{"compound": "orthorhombic BaSi2", "space_group": "Pnma", "system": "temperature: 300", "method": "r2SCAN", "κ_ph ∥ c (300 K, BTE, r2SCAN) [W/m-K]": 1.44, "measured": "thermal conductivity = 1.55 W/(m K) (293 K)"}